Calculated properties

[HSE] BaSmAgS3 [Cmcm] (remark: 4f levels left out): theoretical bandgap = 2.44 eV
[r²SCAN+rVV10] Ba3EuBr4F4 [P4mm]: theoretical bandgap = 1.15 eV
[HSE] Rb2LiScCl6 [Fm-3m]: theoretical bandgap = 5.35 eV
[r²SCAN+rVV10] RbMnAuTe2 [Cmme]: theoretical bandgap = 1.82 eV